r2SCAN+rVV10 with HSE06 band edges predicts that a S dopant on a Se site in rhombohedral bismuth triselenide [R3̄m, no. 166] (Wyckoff 3a site, 6-fold coordinated by Bi, mean neighbour distance 3.07 Å) (remark: this method missed its lab check) has a stable dopant charge state q (the only one) of 0.00 e.
r2SCAN with HSE06 band edges gives P on Sb's site in Al8SbAs7 [F-43m] (an ordered alloy) a stable dopant charge state q (the only one) of 0.00 e.
r2SCAN with HSE06 band edges predicts that K at an interstitial site in ordered In₀.₅Al₀.₅P [P4̄m2, no. 115] (remark: the carriers may be the host's own; a lower state may be missing; a further charge may be stable) has a stable dopant charge state q (the only one) of 1 e.
DD-RSH-CAM gives interstitial Pt in GaAlSb2 [P-4m2] (an ordered alloy) (remark: a lower state may be missing; a further charge may be stable; this method missed its lab check) a stable dopant charge state q (the only one) of 0.00 e.